First-principles data

Crystal; Space group; Case; Functional; Remark; IP [eV]; experiment
tetragonal silver monoiodide; P4/nmm, #129; atomically thin sheet, 2L; r2SCAN+rVV10; -; 5.81; -
PbSnS2; Amm2, #38; atomically thin sheet, 2L; rVV10; doubtful; 3.72; -
berndtite (stannic sulfide); P-3m1, #164; atomically thin sheet, 4L; r²SCAN; -; 7.04; SnS2 (P-3m1): ionisation energy = 6.44 eV (single crystal, 300 K, slight surface contamination, possible band bending, XPS)
VNiSi; F-43m; (110) surface, 7.7 Å film; GGA-PBE; -; 4.83; -
B1 lead monoselenide; -; (001) surface plane, 12.4 Å thin film; GGA-PBEsol; -; 4.43; -
ordered In0.2Ga0.8As0.8Sb0.2; R3m, #160; (11-20) surface plane, 8.3 Å thin film; r²SCAN; -; 5.05; -
LiBeAs; P4/nmm; (100) surface, 3.7 Å film; GGA-PBEsol; -; 3.91; -
KSbO2; C2/c, #15; (001) surface plane, 4.6 Å thin film; LAK; -; 4.68; -
BiSbSTe2; Pm, #6; (010) surface plane, 6.3 Å thin film; DFT-LDA; -; 4.98; -
MnBi2Te4; R-3m; sheet, 2 layers; rSCAN; -; 4.76; -
chromous bromide (CrBr2); C2/m, #12; atomically thin sheet, 4L; GGA-PBEsol; not the ground state; 4.71; -
hafnium dioxide (HfO2); -; slab model of the (100) surface, about 9 Å thick, with tin in place of the outermost hafnium; GGA-PBEsol; -; 5.54; -